## Si2H6 adsorbed on H-terminated Si(111), with one H on each top Si atom, not dissociated, surface concentration 0.87E14 cm-2
r2SCAN+rVV10 results
vacuum level shift on adsorption: 0.01 eV